Simulation summary

crystal	space group	system	theory	remark	result
HfTiSSe3	Pm, No. 6	two-dimensional structure, 2L	N12	-	density of states within about 0.2 eV of the Fermi level 0.150 states/eV per atom
Zr3Te	-	(110)-oriented film, thickness ≈ 10 Å, Se substituted for the outermost Te	DFT-r2SCAN	-	density of states within about 0.2 eV of the Fermi level 1.035 states/eV per atom
HfSeTe	Cm, No. 8	-	rVV10	-	density of states within about 0.2 eV of the Fermi level 0.185 states/eV per atom
Hf2ZrIrAu2Al3	Amm2, No. 38	(010)-oriented surface, slab thickness = 5.8 Å	TM	-	density of states within about 0.2 eV of the Fermi level 0.787 states/eV per atom
La3Y2Au3	-	(001)-oriented film, roughly 11 angstroms thick, using the ordered phase's crystallographic axes	DFT-r2SCAN	-	density of states within about 0.2 eV of the Fermi level 1.340 states/eV per atom
SrMgTiPt2	I-4m2, No. 119	(100)-oriented surface, slab thickness = 6.4 Å	DFT-r2SCAN	-	density of states within about 0.2 eV of the Fermi level 0.704 states/eV per atom
ZrAsS	Immm, No. 71	(100)-oriented surface, slab thickness = 5.4 Å	DFT-r2SCAN	doubtful	density of states within about 0.2 eV of the Fermi level 0.348 states/eV per atom
Mn3Pt	Pm-3m, No. 221	(311)-oriented surface, slab thickness = 6.5 Å	HSEsol	doubtful: the result may owe much to the strain of another method's geometry	density of states within about 0.2 eV of the Fermi level 0.341 states/eV per atom; spin polarisation near the Fermi level -23.91 %; largest spin moment on one atom 4.380 μB
IrPtGe4	I41/amd	(110) surface, 6.3 Å film	r2SCAN+rVV10+SOC	-	density of states within about 0.2 eV of the Fermi level 0.515 states/eV per atom
Pd4Ag3	-	(101)-oriented film, parent-cubic {771} orientation, thickness of about 8 Å, with replacement of the outermost silver by magnesium	DFT-r2SCAN	-	density of states within about 0.2 eV of the Fermi level 0.702 states/eV per atom
Hf2NiSi2	C2/m, No. 12	(010)-oriented surface, slab thickness = 7.7 Å	DFT-HSE06	-	density of states within about 0.2 eV of the Fermi level 0.432 states/eV per atom
RhPd	-	(0001)-oriented film, t_film ≈ 9 Å, surface ∥ parent {0001}_hex	PBEsol+SOC	-	density of states within about 0.2 eV of the Fermi level 1.642 states/eV per atom